Computed values

Q: What does AM05 give for AsK2O8PSr2 (space group #38)?
A: The computed minimum direct band gap is 4.198 eV.

Task: estimate the r2SCAN+D4 result for Cd5HgSe6 (space group #156).
Answer: computed minimum direct band gap 0.585 eV

Q: What does DFT-LDA give for H6InNaRu (space group #149)?
A: The computed minimum direct band gap is 2.002 eV.

Task: estimate the DD-r2SCANH result for ordered Cd0.75Hg0.25S0.5Se0.5 (space group #160) (+3.38% shear, axes [0001] and [11-20]).
Answer: computed minimum direct band gap 1.189 eV

Q: What does DFT-LDA give for BeHgS3Zn (space group #156)?
A: The computed minimum direct band gap is 0.936 eV.

Experiment gives unstrained S2Sn (CdI2 type, P-3m1) a smallest direct gap of 2.88 eV (single crystal, forbidden direct transitions, optical absorption).
Q: What does HSE06+D3(BJ) give for 2H-S2Sn (-0.8% strain applied along the [11-20] axis)?
A: The computed minimum direct band gap is 2.783 eV.

Q: What does PBE0 give for O6PtSSr (space group #149)?
A: The computed minimum direct band gap is 4.803 eV.

Q: What does r2SCAN+D3(BJ)+SOC give for AsCuRb5Sb (space group #160) (in the Cs5CuSbAs lattice)?
A: The computed minimum direct band gap is 0.788 eV.

Q: What does mTASK give for ordered In0.25Al0.75P0.5Sb0.5 (space group #160) ((0001) plane strained biaxially by +0.5%)?
A: The computed minimum direct band gap is 1.597 eV.

Q: What does hybrid DFT (HSE06) give for HMgPRa (space group #156)?
A: The computed minimum direct band gap is 3.044 eV.

Q: What does MVS give for B3P2Sb (space group P3m1)?
A: The computed minimum direct band gap is 1.581 eV.

Task: estimate the hybrid DFT (HSE06) result for CuF6Na (space group #166) (at 1.5 GPa).
Answer: computed minimum direct band gap 2.459 eV

Task: estimate the revPBE0+SOC result for ordered GaP0.5Sb0.5 (space group #160) ((0001) plane strained biaxially by -2.4%).
Answer: computed minimum direct band gap 0.744 eV, E_strain 13.76 meV/atom and direction-averaged in-plane stress σip (positive for tension) -3.876 GPa

Q: What does hybrid DFT (HSE06) give for RbLiTeBr6 (space group P312)?
A: The computed minimum direct band gap is 3.372 eV.

Q: What does DFT (PBEsol) give for PbGe2Te3 (space group Cm) (+2% biaxial strain in the (001) plane, other dimensions held)?
A: The computed minimum direct band gap is 0.662 eV.

Q: What does hybrid DFT (HSE06) give for InN4Sc2Y (space group #8)?
A: The computed minimum direct band gap is 2.431 eV.

Q: What does vdW-DF give for Ge4HfN8Si (space group #160)?
A: The computed minimum direct band gap is 1.502 eV.

Task: estimate the hybrid DFT (HSE06) result for AlLuO8Ta2 (space group #44).
Answer: computed minimum direct band gap 4.495 eV, reciprocal of the direction-averaged inverse hole effective mass 2.183 mₑ, Voigt–Reuss–Hill shear modulus 100.4 GPa, E_Hill 260.9 GPa, Poisson's ratio from the Hill-averaged bulk and shear moduli 0.299 and longitudinal wave velocity of the polycrystalline aggregate 6.497 km/s

Task: estimate the hybrid DFT (HSE06) result for AlCl6Cs2K (space group #225).
Answer: computed minimum direct band gap 6.044 eV

Q: What does TASK give for scheelite-type O4SrW (+1.6% strain applied along the [110] axis)?
A: The computed minimum direct band gap is 5.483 eV.

Task: estimate the HSE12 result for ClNO (space group #14) (at 6 GPa).
Answer: computed minimum direct band gap 2.913 eV

Q: What does DFT (r2SCAN) give for NaAlO2 (space group I-42d)?
A: The computed minimum direct band gap is 5.033 eV.

Q: What does hybrid DFT (HSE06) give for GeSSe (space group #9)?
A: The computed minimum direct band gap is 3.268 eV.

Q: What does rVV10 give for Br2NbTe2 (space group #2) (+4.5% equibiaxial strain in (001), other strain components zero)?
A: The computed minimum direct band gap is 0.380 eV.